Calculated properties

According to r2SCAN, oxygen vacancy (V_O) close to the interface between amorphous SiO₂ and amorphous InGaZnO₄ (model 2) (5.7 Å into the amorphous SiO2 from interface 2, at a site bonded to 2 Si, Fermi level at the VBM of amorphous InGaZnO4, against O2 molecules) (remark: one site in one model; a lower state of another sort isn't counted; not checked against measurements) has a formation energy (charge +2) of 2.43 eV.
According to RPBE//rev-vdW-DF2, Ni(CH2CHCH2)Cp adsorbed on Ni-terminated δ-Ni2Si(100) (axes b < a < c) precovered with 4.8 I per nm² (1.05 nm² cell) (remark: the same calculation in rev-vdW-DF2 missed its lab check on clean surfaces) has a formation energy (against Ni(CH2CHCH2)Cp(g)) of 0.63 eV.